Computed values

r2SCAN predicts that GaB3As2PSb (Cm, monoclinic) has an average B-site bond length (4 nearest neighbors) of 2.158 Å.